Computed values

PBEsol predicts that MoRh in P4/mmm (biaxial ε∥ = -0.8%, (001) plane) has a volume of 14.1 Å³/atom.

HSE06 gives silver indium telluride (AgInTe2) in I-42d ((100) biaxial strain, ε∥ = +1%, ε⊥ = 0) a mean distance to the nearest neighbour of 2.828 Å, a shortest distance from Te to its first shell of neighbours of 2.827 Å and a longest distance from Te to its first shell of neighbours of 2.832 Å.

HSE06 predicts that InAlAs2 in P3m1 has a calculated band gap of 1.18 eV.

LDA predicts that TaIr in Pm-3m (remark: without LO-TO splitting) has a top optical phonon of 70 cm-1.